First-principles data

We ran HSE06 on a Lu-on-Hf substitution in orthorhombic HfO$_{2}$ (hafnia) [Pca2$_{1}$] (charge 0, spin 1/2, about C1 symmetry, nucleus: O with 3 Hf at 2.05 to 2.15 Å, 2.72 Å from the atom with the most spin) (remark: a lower, rearranged state exists; the defect's images may have set the spin's place; the electron may be partly the host's own) and found that its p-orbital spin population in the atom's PAW sphere is 0.029 electrons. When O on N's site next to Zr on Al's site in wurtzite AlN [P63mc] (charge -1, spin 1/2, about Cs symmetry, nucleus: N with 4 Al at 1.89 to 1.92 Å, 3.51 Å from the atom with the most spin, mean of 2 alike) is calculated with HSE06, the p-orbital spin population in the atom's PAW sphere is 0.008 electrons.